First-principles data

compound  space group  theory  formation energy [eV/atom]
monoclinic W3SeO12  #5  DFT-PBEsol  -1.66